{"formula": "hafnon (HfSiO4)", "case": "O monovacancy next to Al replacing Si, charge 0, spin 1/2, about Cs symmetry, nucleus: Hf with 8 O at 2.11 to 2.28 Å, 3.63 Å from the atom with the most spin", "xc": "DD-PBE0 on HSE06 geometries", "remark": "the isotropic part lacks core polarization", "¹⁷⁷Hf Fermi contact hyperfine interaction [MHz]": 23.2, "dipolar ¹⁷⁷Hf hyperfine coupling constant T (A∥ = a_iso + 2T) [MHz]": 1.40}
{"formula": "HfO2", "sg": "Pca21", "case": "W on Hf's site, charge -3, spin 1/2, about C1 symmetry, nucleus: Hf with 7 O at 2.04 to 2.51 Å, 2.94 Å from the atom with the most spin", "xc": "r2SCAN on HSE06 geometries", "remark": "hardly checked against measurements for such a metal; the electron may be partly the host's own; the isotropic part lacks core polarization", "¹⁷⁷Hf Fermi contact hyperfine interaction [MHz]": -11.3, "dipolar ¹⁷⁷Hf hyperfine coupling constant T (A∥ = a_iso + 2T) [MHz]": 0.78}
{"formula": "HfZrO4", "sg": "Pc", "case": "Pt replacing Hf, polar orthorhombic phase, Hf and Zr in alternate (001) planes, charge -3, spin 1/2, about C1 symmetry, nucleus: Hf with 7 O at 1.99 to 2.29 Å, 3.21 Å from the atom with the most spin", "xc": "r2SCAN on HSE06 geometries", "remark": "hardly checked against measurements for such a metal; this charge is never the stable one; the isotropic part lacks core polarization", "¹⁷⁷Hf Fermi contact hyperfine interaction [MHz]": -4.75, "dipolar ¹⁷⁷Hf hyperfine coupling constant T (A∥ = a_iso + 2T) [MHz]": -0.24}